{"formula": "tetragonal LaOsAs", "sg": "P4/nmm, No. 129", "case": "no spin", "xc": "PBE", "crystal density [g/cc]": 10.03, "E_coh per atom [eV per atom]": 5.78, "N(EF) [per eV per atom]": 0.27}
{"formula": "tetragonal La₄Co₃O₁₀", "sg": "I4/mmm, No. 139", "xc": "r2SCAN+U", "crystal density [g/cc]": 7.12, "signed distance to the hull of all other phases (positive above) [meV per atom]": 24, "N(EF) [per eV per atom]": 0.06}
{"formula": "orthorhombic NiZn₂", "sg": "Pnma, No. 62", "xc": "r2SCAN", "crystal density [g/cc]": 8.55, "E_coh per atom [eV per atom]": 2.73, "N(EF) [per eV per atom]": 0.291}
{"formula": "orthorhombic Rb₂NaAlP₂", "sg": "Ibam, No. 72", "xc": "r2SCAN", "crystal density [g/cc]": 2.90, "signed distance to the hull of all other phases (positive above) [meV per atom]": -77, "E_coh per atom [eV per atom]": 2.84}
{"formula": "MnWO4", "sg": "F-43m", "experiment": "MnWO4 (huebnerite, P2/c): density 7 g/cm³", "xc": "r2SCAN+U", "crystal density [g/cc]": 3.01}
{"formula": "orthorhombic TiNiAs", "sg": "Pnma, No. 62", "xc": "PBEsol", "crystal density [g/cc]": 7.52, "N(EF) [per eV per atom]": 0.72}
{"formula": "rhombohedral AgNiF₃", "sg": "R3̄c, No. 167", "xc": "r2SCAN+U", "crystal density [g/cc]": 6.10}
{"formula": "hexagonal La₃HfBi₅", "sg": "P6₃/mcm, No. 193", "xc": "r2SCAN+rVV10", "crystal density [g/cc]": 10.04, "signed distance to the hull of all other phases (positive above) [meV per atom]": -50, "E_coh per atom [eV per atom]": 4.56, "N(EF) [per eV per atom]": 0.34}